DFT results

Formula	Case	Functional	Remark	Initial-state Sc 2p binding-energy shift from the perfect crystal (one atom 3.9 Å from the defect's centre) [eV]	Initial-state Sc 2p binding-energy shift from the perfect crystal (one atom 4.3 Å from the defect's centre) [eV]	Initial-state Sc 2p binding-energy shift from the perfect crystal (one atom 4.7 Å from the defect's centre) [eV]	Initial-state Sc 2p binding-energy shift from the perfect crystal (one atom 5.0 Å from the defect's centre) [eV]
bixbyite Sc₂O₃	F at the O position neighboring F at the O position, net charge -2 e	r²SCAN	such values missed their lab check, which had only other elements	-1.38	-1.06	-0.58	-0.99